DFT results

tungsten(IV) sulfide (space group P6<sub>3</sub>/mmc), polytype 2H, tensile axis [10-10], other σ<sub>ij</sub> = 0; r2SCAN+rVV10; ε<sub>trans</sub> along [-12-10] at ε<sub>axial</sub> = +15%: -2.8 %; ε<sub>trans</sub> along [-12-10] at ε<sub>axial</sub> = +17.5%: -3.2 %; ε<sub>trans</sub> along [-12-10] at ε<sub>axial</sub> = +20%: -3.6 %; ε<sub>trans</sub> along [-12-10] at ε<sub>axial</sub> = +22.5%: -3.9 %; ε<sub>trans</sub> along [-12-10] at ε<sub>axial</sub> = +25%: -4.3 %; ε<sub>trans</sub> along [-12-10] at ε<sub>axial</sub> = +27.5%: -4.6 %
copper (space group Fm-3m), ordered alloy with Ge substituting for 1 of 16 Cu atoms, neutral Cu<sub>15</sub>Ge cell of space group Im-3m, uniaxial tension along [110], other stress components relaxed; r²SCAN; ε<sub>trans</sub> along [001] at ε<sub>axial</sub> = +8.8%: -8.8 %; ε<sub>trans</sub> along [001] at ε<sub>axial</sub> = +10%: -10.5 %
zirconium(III) nitride (space group Fm-3m), under [111] uniaxial tensile stress; r²SCAN (remark: past the first instability in r2SCAN); ε<sub>trans</sub> along [1-10] at ε<sub>axial</sub> = +20%: -3.7 %; ε<sub>trans</sub> along [1-10] at ε<sub>axial</sub> = +22.5%: -3.9 %; ε<sub>trans</sub> along [1-10] at ε<sub>axial</sub> = +25%: -4.0 %; ε<sub>trans</sub> along [1-10] at ε<sub>axial</sub> = +27.5%: -4.1 %; ε<sub>trans</sub> along [1-10] at ε<sub>axial</sub> = +30%: -4.1 %; ε<sub>trans</sub> along [1-10] at ε<sub>axial</sub> = +32.5%: -4.2 %
diindium trioxide (space group Ia-3), bixbyite-type, [110] tensile loading, all other stress components relaxed; r²SCAN; ε<sub>trans</sub> along [001] at ε<sub>axial</sub> = +1%: -0.3 %; ε<sub>trans</sub> along [001] at ε<sub>axial</sub> = +2.5%: -0.8 %; ε<sub>trans</sub> along [001] at ε<sub>axial</sub> = +5%: -1.7 %; ε<sub>trans</sub> along [001] at ε<sub>axial</sub> = +7.5%: -2.6 %; ε<sub>trans</sub> along [001] at ε<sub>axial</sub> = +10%: -3.4 %; ε<sub>trans</sub> along [001] at ε<sub>axial</sub> = +12.5%: -4.2 %